DFT results

Calculations on a C atom (in C4H11O2Si; bonded to 3 H and C) of the adsorbed product of the step O-Si(nPr)(OMe)2* + H2O → O-Si(nPr)(OH)(OMe)* + MeOH (earlier: Si(nPr)(OMe)3 binds at O-H and loses OMe as MeOH) on non-crystalline SiO2 carrying 4.1 OH per nm² of surface (coverage = 0.69/nm2) with r2SCAN on r2SCAN+rVV10 geometries (remark: one small patch, and a learned potential made the glass; the surface is metastable, as it has a lower form; the product may have lower forms) yield a ground-state Bader charge of C of -0.08 e, an atoms-in-molecules (AIM) charge on C with the core vacancy present and its charge counted of -1.10 e and an adsorbate Bader electron gain in the core-hole state (overstates charge transfer) of 0.03.